crystal, symmetry, functional, V/N [Å³/atom]
PdCu5, Cmmm, PBEsol, 11.9
Ti3GaO, Cmcm, PBEsol, 13.2